Zr5O3 (P2_1) | DFT-r2SCAN | energy of formation -2.18 eV per atom
Ti3S (Cmcm) | DFT-r2SCAN | energy of formation -0.92 eV per atom
Al4Ge3 (C222_1) | DFT-r2SCAN | energy of formation 0.04 eV per atom
TiPb5O8 (Cccm) | r²SCAN+rVV10 | energy of formation -1.68 eV per atom
rock-salt GeSe (Fm-3m) | DFT-PBEsol | energy of formation -0.24 eV per atom [experiment: GeSe (Pnma): formation enthalpy = -50.3 kJ/mol (298.15 K, fluorine combustion calorimetry)]
ScHf(CN2)2N (Cc) | r²SCAN+rVV10 | energy of formation -0.89 eV per atom
PbGe3Se4 (Pm-3m) | r²SCAN+rVV10 | energy of formation -0.22 eV per atom
TaInF3 (Cmm2) | DFT-r2SCAN | energy of formation -2.46 eV per atom
Sr4ON2 (P2_1/c) | DFT-r2SCAN | energy of formation -1.29 eV per atom
RuInSrO5 (P-1) | DFT-r2SCAN | energy of formation -1.86 eV per atom
Al2Ti3O5 (Pmma) | r²SCAN+U | energy of formation -2.61 eV per atom
Al4Cu2Fe3Mg (P4/mmm) | r²SCAN+rVV10 | energy of formation -0.18 eV per atom
ZrAu2OSe4 (P1) | r²SCAN+rVV10 | energy of formation -1.01 eV per atom
Cr2InBS6 (P4_2/nnm) | r²SCAN+rVV10 | energy of formation -0.58 eV per atom
ZnCr5N4 (Cmcm) | DFT-r2SCAN | energy of formation -0.66 eV per atom
BaIn2RuO6 (C2/m) | DFT-r2SCAN | energy of formation -1.83 eV per atom